DFT results

[HSE06] tetragonal ScHfAl (P4/nmm, no. 129): volume per atom = 22.2 Å³ per atom
[LDA] hexagonal Zr3Ir2AgAl3 (P-62m, no. 189): volume per atom = 17.1 Å³ per atom
[MACE-MPA-0 (machine-learned potential)] NbVCo10 (C2/m): volume per atom = 11.5 Å³ per atom
[r2SCAN] trigonal SnSiC (P-3m1, no. 164), +1.5% uniaxial strain along [1-100]: volume per atom = 18.0 Å³ per atom
[HSE06] tetragonal BaZnAl3 (I4mm, no. 107): volume per atom = 22.8 Å³ per atom
[r2SCAN] Hf3TiS8 (R-3m): volume per atom = 22.2 Å³ per atom
[r2SCAN+SOC] tetragonal Ta5Nb3Pt4 (I4mm, no. 107): volume per atom = 17.1 Å³ per atom
[vdW-DF3-opt2] CaBi (P63/mmc): volume per atom = 34.0 Å³ per atom
[AM05] monoclinic AlInSi2O7 (C2, no. 5): volume per atom = 10.8 Å³ per atom
[r2SCAN+D3(BJ)] Nb2SSe3 (P3m1): volume per atom = 21.1 Å³ per atom
[MACE-MPA-0 (machine-learned potential)] monoclinic ZrWTiN2 (Cc, no. 9): volume per atom = 12.2 Å³ per atom
[r2SCAN] cubic Fr2AgGaF6 (Fm-3m, no. 225), +0.75% biaxial strain in the (111) plane: volume per atom = 17.8 Å³ per atom
[r2SCAN+rVV10+SOC] orthorhombic Ag3Pt5 (Amm2, no. 38): volume per atom = 15.7 Å³ per atom
[CHGNet 0.3.0 (machine-learned potential)] tetragonal Ca3SnSe4 (P4/mmm, no. 123), -0.8% biaxial strain in the (001) plane: volume per atom = 26.9 Å³ per atom
[HSE06] tetragonal Fe7Ga (I4/mmm, no. 139), -1.5% biaxial strain in the (110) plane: volume per atom = 12.7 Å³ per atom
[PET-OMat-S (machine-learned potential)] Ga2Al3As5 (Cm): volume per atom = 23.6 Å³ per atom